{"compound": "ordered SbTe₀.₅Se₀.₅", "space_group": "P3m1", "system": "Cl substituting for Te (site 2 of 3), 1 in 9", "method": "MACE-MPA-0+D3(BJ) (machine-learned potential)", "ΔE_sub [eV]": -0.7}
{"compound": "PdZnP₄", "space_group": "Pc", "system": "Cu substituting for Pd, 1 in 4", "method": "revPBE", "remark": "doubtful: it includes the strain energy of another functional's geometry", "ΔE_sub [eV]": 1.4}
{"compound": "La", "space_group": "I4/mmm", "system": "Zr substitutional, 1 in 36", "method": "DFT (PBEsol)", "ΔE_sub [eV]": 0.5}
{"compound": "PtCuAsS₂", "space_group": "Cmc2₁", "system": "Sb substituting for Pt, 1 in 6", "method": "optB86b-vdW", "remark": "doubtful: it includes the strain energy of another functional's geometry", "ΔE_sub [eV]": 1.9}
{"compound": "ordered Si₀.₅Ge₀.₅", "space_group": "P-3m1", "system": "As substituting for Ge (next to 4 Si), 1 in 16", "method": "DFT-LDA", "ΔE_sub [eV]": 0.5}
{"compound": "InF₃", "space_group": "R-3c", "system": "Pb substituting for In, 1 in 8", "method": "MACE-MPA-0 (machine-learned potential)", "ΔE_sub [eV]": 1.9}
{"compound": "Ga₄TeSe₂S", "space_group": "P3m1", "system": "N substituting for S, 1 in 4", "method": "PET-OMat-S+D3(BJ) (machine-learned potential)", "ΔE_sub [eV]": 2.2}
{"compound": "Ga₂NP", "space_group": "P-4m2", "system": "S substituting for N, 1 in 8", "method": "DFT (PBE)", "remark": "doubtful: it includes the strain energy of another functional's geometry", "ΔE_sub [eV]": -1.4}
{"compound": "Pb₄CdSnTe₆", "space_group": "P-3m1", "system": "Ag substituting for Pb (site 2 of 2), 1 in 12", "method": "PET-OMat-S (machine-learned potential)", "ΔE_sub [eV]": 0.9}
{"compound": "CuGaSTe", "space_group": "I2₁2₁2₁", "system": "As substituting for S, 1 in 8", "method": "DFT (PBE)", "ΔE_sub [eV]": 1.0}
{"compound": "WHfSe₂Te₂", "space_group": "P-6m2", "system": "Sb substituting for Te, 1 in 8", "method": "PET-MAD-S 1.6 (machine-learned potential)", "remark": "doubtful: it includes the strain energy of another functional's geometry", "ΔE_sub [eV]": 1.4}
{"compound": "ordered Hg₀.₂Zn₀.₈Te", "space_group": "I-4", "system": "Cd substituting for Hg, 1 in 4", "method": "DFT (PBEsol)", "ΔE_sub [eV]": -0.5}
{"compound": "CuPt-ordered Ga₀.₅Al₀.₅As", "system": "Zn substituting for Ga, 1 in 7", "method": "DFT (PBE)", "ΔE_sub [eV]": 0.8}
{"compound": "ordered Sn₀.₂₅Si₀.₇₅O₂", "space_group": "Immm", "system": "Ga substituting for Si (6-fold site), 1 in 12", "method": "DFT (PBEsol)", "remark": "doubtful: it includes the strain energy of another functional's geometry", "ΔE_sub [eV]": 3.9}
{"compound": "RbCuO", "space_group": "I4/mmm", "system": "Ag substituting for Cu, 1 in 12", "method": "r2SCAN meta-GGA", "remark": "doubtful: it includes the strain energy of another functional's geometry", "ΔE_sub [eV]": 0.6}
{"compound": "ordered Hf₀.₅Zr₀.₅C", "space_group": "R-3m", "system": "Cl substituting for C, 1 in 14", "method": "revPBE", "remark": "doubtful: it includes the strain energy of another functional's geometry", "ΔE_sub [eV]": 0.6}